Computed values

## orthorhombic Pd$_2$B (space group Pnnm, orthorhombic), +0.75% equibiaxial strain in (001)
r2SCAN meta-GGA results
electronic DOS in a window of about ±0.2 eV centered on the Fermi energy: 0.265 states/eV per atom
strain energy: 1.104 meV atom⁻¹
average in-plane normal stress (+ tensile, − compressive): 1.912 GPa

## trigonal Pd$_3$SeS$_3$Te$_2$ (space group P3m1, trigonal)
SCAN results
electronic DOS in a window of about ±0.2 eV centered on the Fermi energy: 0.448 states/eV per atom